DFT results

a-InGaZnO$_{4}$, Zn atom (bonded to 5 O; 2.29 Å from the defect) at interstitial H (charge +1; as a hydroxyl; nearest metals Zn at 2.3 Å, Ga at 2.5 Å, Zn at 2.6 Å, Ga at 2.7 Å and Zn at 3.4 Å)
functional: HSE06 on r2SCAN geometries
remark: such values missed their lab check; a learned potential made the glass
QCC C_Q for Zn-67: 14.2 MHz